Computed values

| compound | space group | case | theory | remark | result |
|---|---|---|---|---|---|
| Ru₃ScC | Pm3̄m | r2SCAN-optimized geometry | LAK + Boltzmann transport with a constant relaxation time | the same calculation in r2SCAN missed its lab check on Hall coefficients for a constant mean free path | normal Hall coefficient at 295 K (low field, negative for n-type conduction) 2.09 ×10⁻¹⁰ m³/C |
| antifluorite Rh₂As | - | r2SCAN-optimized geometry | r2SCAN + SOC + Boltzmann transport with a constant relaxation time | the same calculation in r2SCAN missed its lab check on Hall coefficients for a constant mean free path | normal Hall coefficient at 295 K (low field, negative for n-type conduction) 2.20 ×10⁻¹⁰ m³/C |
| Heusler InAu₂Y | - | - | PBEsol + Boltzmann transport with electron-phonon scattering | the same calculation in r2SCAN missed its lab check on Hall coefficients for a constant mean free path; the phonons aren't converged | normal Hall coefficient at 295 K (low field, negative for n-type conduction) 0.384 ×10⁻¹⁰ m³/C; phonon-limited Hall mobility μ_H at 295 K 2.0 cm²/Vs |
| AlPtCa | Pnma | relaxed using the r2SCAN functional, b the shortest axis and c the longest | HSE06 + Boltzmann transport with a constant mean free path | the same calculation in r2SCAN missed its lab check; the mean Hall coefficient's sign depends on the scattering that is assumed; so anisotropic that a polycrystal's value can lie far from the mean | 295 K ordinary Hall coeff. (low field, B along a, − for electrons, + for holes) 0.533 ×10⁻¹⁰ m³/C; ordinary low-field Hall coefficient R_H for B ∥ b at 295 K (negative for electrons) -3.78 ×10⁻¹⁰ m³/C; low-field ordinary Hall coefficient R_H at 295 K for B ∥ c 1.83 ×10⁻¹⁰ m³/C; orientationally averaged weak-field ordinary Hall coefficient at 295 K -0.474 ×10⁻¹⁰ m³/C |
| rocksalt scandium antimonide | - | r2SCAN-optimized geometry | PBEsol + Boltzmann transport with a constant relaxation time | the same calculation in r2SCAN missed its lab check on Hall coefficients for a constant mean free path; without dispersion, so weakly bound layers or chains may lie too far apart; the mean Hall coefficient's sign depends on the scattering that is assumed | normal Hall coefficient at 295 K (low field, negative for n-type conduction) 2.08 ×10⁻¹⁰ m³/C |
| Al₈Cu₄Y | I4/mmm | r2SCAN-optimized geometry | HSE06 + Boltzmann transport with a constant mean free path | the same calculation in r2SCAN missed its lab check; a component's sign depends on the scattering that is assumed | 295 K ordinary Hall coeff. (low field, B along a, − for electrons, + for holes) 2.48 ×10⁻¹⁰ m³/C; low-field ordinary Hall coefficient R_H at 295 K for B ∥ c -2.14 ×10⁻¹⁰ m³/C; orientationally averaged weak-field ordinary Hall coefficient at 295 K 0.938 ×10⁻¹⁰ m³/C |
| Ni₂W₃N | P4₁32 | r2SCAN-optimized geometry | LAK + Boltzmann transport with a constant relaxation time | the same calculation in r2SCAN missed its lab check on Hall coefficients for a constant mean free path | normal Hall coefficient at 295 K (low field, negative for n-type conduction) 5.33 ×10⁻¹⁰ m³/C |
| Tl₅Sr₃ | Cmcm | relaxed using the r2SCAN functional, b the shortest axis and c the longest | PBEsol + Boltzmann transport with a constant mean free path | the same calculation in r2SCAN missed its lab check; a component's sign depends on the scattering that is assumed | 295 K ordinary Hall coeff. (low field, B along a, − for electrons, + for holes) -2.57 ×10⁻¹⁰ m³/C; ordinary low-field Hall coefficient R_H for B ∥ b at 295 K (negative for electrons) -3.51 ×10⁻¹⁰ m³/C; low-field ordinary Hall coefficient R_H at 295 K for B ∥ c 2.15 ×10⁻¹⁰ m³/C; orientationally averaged weak-field ordinary Hall coefficient at 295 K -1.31 ×10⁻¹⁰ m³/C |
| La₄C₅Cl₂ | C2/m | structure optimized with r2SCAN, axes chosen so that a > c > b | LAK + Boltzmann transport with a constant mean free path | the same calculation in r2SCAN missed its lab check | orientationally averaged weak-field ordinary Hall coefficient at 295 K -4.28 ×10⁻¹⁰ m³/C |
| V-phase AlSc₂Si₂ | - | r2SCAN-optimized geometry | HSE06 + Boltzmann transport with a constant relaxation time | the same calculation in r2SCAN missed its lab check on Hall coefficients for a constant mean free path | 295 K ordinary Hall coeff. (low field, B along a, − for electrons, + for holes) 4.87 ×10⁻¹⁰ m³/C; low-field ordinary Hall coefficient R_H at 295 K for B ∥ c -6.25 ×10⁻¹⁰ m³/C; orientationally averaged weak-field ordinary Hall coefficient at 295 K 1.16 ×10⁻¹⁰ m³/C |
| B2 MgTl | Pm-3m | r2SCAN structure | HSE06 + Boltzmann transport with a constant mean free path | the same calculation in r2SCAN missed its lab check | normal Hall coefficient at 295 K (low field, negative for n-type conduction) -0.638 ×10⁻¹⁰ m³/C |
| Tl₂PdSr | Cmcm | r2SCAN-relaxed structure, a < c < b | r2SCAN + SOC + Boltzmann transport with a constant relaxation time | the same calculation in r2SCAN missed its lab check on Hall coefficients for a constant mean free path; a component's sign depends on the scattering that is assumed | 295 K ordinary Hall coeff. (low field, B along a, − for electrons, + for holes) -2.63 ×10⁻¹⁰ m³/C; ordinary low-field Hall coefficient R_H for B ∥ b at 295 K (negative for electrons) 4.36 ×10⁻¹⁰ m³/C; low-field ordinary Hall coefficient R_H at 295 K for B ∥ c 0.531 ×10⁻¹⁰ m³/C; orientationally averaged weak-field ordinary Hall coefficient at 295 K 0.755 ×10⁻¹⁰ m³/C |
| ScAu | Pm-3m | r2SCAN structure | r2SCAN + Boltzmann transport with a constant relaxation time | this method missed its lab check on Hall coefficients for a constant mean free path; the lattice has imaginary phonons at 295 K in one or more functionals | normal Hall coefficient at 295 K (low field, negative for n-type conduction) 0.391 ×10⁻¹⁰ m³/C |
| Zr₂Mg | R3̄m | r2SCAN-optimized geometry | LAK + Boltzmann transport with a constant relaxation time | the same calculation in r2SCAN missed its lab check on Hall coefficients for a constant mean free path; the mean Hall coefficient's sign depends on the scattering that is assumed; so anisotropic that a polycrystal's value can lie far from the mean | 295 K ordinary Hall coeff. (low field, B along a, − for electrons, + for holes) -6.83 ×10⁻¹⁰ m³/C; low-field ordinary Hall coefficient R_H at 295 K for B ∥ c -5.12 ×10⁻¹⁰ m³/C; orientationally averaged weak-field ordinary Hall coefficient at 295 K -6.26 ×10⁻¹⁰ m³/C |
| HgMg | Pm3̄m | r2SCAN-optimized geometry | LAK + Boltzmann transport with a constant mean free path | the same calculation in r2SCAN missed its lab check; the mean Hall coefficient's sign depends on the scattering that is assumed | normal Hall coefficient at 295 K (low field, negative for n-type conduction) -0.249 ×10⁻¹⁰ m³/C |
| CaCu4Al8 | I4/mmm | r2SCAN structure | LAK + Boltzmann transport with a constant relaxation time | the same calculation in r2SCAN missed its lab check on Hall coefficients for a constant mean free path | 295 K ordinary Hall coeff. (low field, B along a, − for electrons, + for holes) 6.37 ×10⁻¹⁰ m³/C; low-field ordinary Hall coefficient R_H at 295 K for B ∥ c 2.41 ×10⁻¹⁰ m³/C; orientationally averaged weak-field ordinary Hall coefficient at 295 K 5.05 ×10⁻¹⁰ m³/C |
| tetragonal lanthanum dicarbide | - | r2SCAN-optimized geometry | LAK + Boltzmann transport with a constant mean free path | the same calculation in r2SCAN missed its lab check | 295 K ordinary Hall coeff. (low field, B along a, − for electrons, + for holes) -2.81 ×10⁻¹⁰ m³/C; low-field ordinary Hall coefficient R_H at 295 K for B ∥ c -2.81 ×10⁻¹⁰ m³/C; orientationally averaged weak-field ordinary Hall coefficient at 295 K -2.81 ×10⁻¹⁰ m³/C |
| marcasite-type copper diselenide | - | DFT-r2SCAN optimised structure, c_0 < a_0 < b_0 | HSE06 + Boltzmann transport with a constant relaxation time | the same calculation in r2SCAN missed its lab check on Hall coefficients for a constant mean free path | 295 K ordinary Hall coeff. (low field, B along a, − for electrons, + for holes) 1.65 ×10⁻¹⁰ m³/C; ordinary low-field Hall coefficient R_H for B ∥ b at 295 K (negative for electrons) 2.27 ×10⁻¹⁰ m³/C; low-field ordinary Hall coefficient R_H at 295 K for B ∥ c 3.68 ×10⁻¹⁰ m³/C; orientationally averaged weak-field ordinary Hall coefficient at 295 K 2.53 ×10⁻¹⁰ m³/C |
| RhNb | P2/m | relaxed using the r2SCAN functional, b the shortest axis and c the longest | LAK + Boltzmann transport with a constant relaxation time | the same calculation in r2SCAN missed its lab check on Hall coefficients for a constant mean free path; the lattice has imaginary phonons at 295 K in one or more functionals | orientationally averaged weak-field ordinary Hall coefficient at 295 K 1.27 ×10⁻¹⁰ m³/C |
| Al₂Ta₃C | P4₁32 | r2SCAN-optimized geometry | PBEsol + Boltzmann transport with a constant mean free path | the same calculation in r2SCAN missed its lab check | normal Hall coefficient at 295 K (low field, negative for n-type conduction) -14.8 ×10⁻¹⁰ m³/C |
| Ga₂Ta₃ | P4/mbm | r2SCAN-optimized geometry | r2SCAN + Boltzmann transport with a constant mean free path | this method missed its lab check; so anisotropic that a polycrystal's value can lie far from the mean | 295 K ordinary Hall coeff. (low field, B along a, − for electrons, + for holes) 4.91 ×10⁻¹⁰ m³/C; low-field ordinary Hall coefficient R_H at 295 K for B ∥ c -2.92 ×10⁻¹⁰ m³/C; orientationally averaged weak-field ordinary Hall coefficient at 295 K 2.30 ×10⁻¹⁰ m³/C |
| Rh4Pb5 | Fmmm | r2SCAN structure, axes a < b < c | PBEsol + Boltzmann transport with a constant mean free path | the same calculation in r2SCAN missed its lab check; a component's sign depends on the scattering that is assumed | 295 K ordinary Hall coeff. (low field, B along a, − for electrons, + for holes) 4.36 ×10⁻¹⁰ m³/C; ordinary low-field Hall coefficient R_H for B ∥ b at 295 K (negative for electrons) 1.09 ×10⁻¹⁰ m³/C; low-field ordinary Hall coefficient R_H at 295 K for B ∥ c 5.57 ×10⁻¹⁰ m³/C; orientationally averaged weak-field ordinary Hall coefficient at 295 K 3.67 ×10⁻¹⁰ m³/C |
| shandite-type Pb₂Rh₃Se₂ | - | r2SCAN-optimized geometry | PBEsol + Boltzmann transport with a constant relaxation time | the same calculation in r2SCAN missed its lab check on Hall coefficients for a constant mean free path; the mean Hall coefficient's sign depends on the scattering that is assumed | 295 K ordinary Hall coeff. (low field, B along a, − for electrons, + for holes) -0.964 ×10⁻¹⁰ m³/C; low-field ordinary Hall coefficient R_H at 295 K for B ∥ c 2.77 ×10⁻¹⁰ m³/C; orientationally averaged weak-field ordinary Hall coefficient at 295 K 0.279 ×10⁻¹⁰ m³/C |
| Ag₃Pt | Pm3̄m | r2SCAN-optimized geometry | r2SCAN + Boltzmann transport with a constant mean free path | this method missed its lab check; the bands' parts of the mean Hall coefficient nearly cancel, so unequal scattering could change even its sign | normal Hall coefficient at 295 K (low field, negative for n-type conduction) -0.625 ×10⁻¹⁰ m³/C |